{"compound": "Ca2Pd3Sb2", "space_group": "C2/m, no. 12", "method": "MS-PBEl", "DOS near EF (about ±0.2 eV) [states/eV per atom]": 0.422}
{"compound": "Cu2HgSnTe4", "space_group": "I-42m, no. 121", "system": "Ag_{Cu}, substitution level 1/8", "method": "PET-OMAD-S (machine-learned potential)", "substitution energy E_sub [eV]": 0.11}
{"compound": "BeH2", "space_group": "I-42d", "system": "(110) surface, 11.1 Å film", "method": "HSE06", "specific surface energy [J m-2]": 0.92}
{"compound": "Ta2Al3", "system": "(100) film, about 9 Å thick, with Ru for the outermost Al", "method": "PBEsol", "mean nearest-neighbor separation [Å]": 2.584, "height difference Δz between the highest and lowest atoms [Å]": 7.892, "nearest-neighbor distance between a substituted site and the rest of the film [Å]": 2.494}